BaTi₄Cu₂ [P4/mmm] was studied in r²SCAN, where its volume per atom equals 22.1 Å³/atom.
Within r2SCAN+rVV10, Ru₃Te₅ [Cmc2₁] is found to have a mass density of 8.81 g/cm³, an energy relative to the most stable decomposition products of 84 meV/atom, an E_coh per atom of 4.38 eV atom⁻¹ and a D(E_F) of 0.29 per eV per atom.
TlGaSe₂ [P4₁2₁2] was studied in r2SCAN+rVV10, where its negative of the reaction energy for O₂ uptake equals 4.55 eV per molecule and its first-step O₂ uptake by mass equals 5.6 %.
TaNbO₄F₂ [P1] was studied in r²SCAN, where its volume per atom equals 14.7 Å³/atom.